Calculated properties

| Formula | Symmetry | Case | Functional | Surface formation energy [J m⁻²] |
|---|---|---|---|---|
| zinc-blende copper(I) chloride | F-43m | (110) slab, 9.6 Å film | PET-MAD-S 1.6 (machine-learned potential) | 0.06 |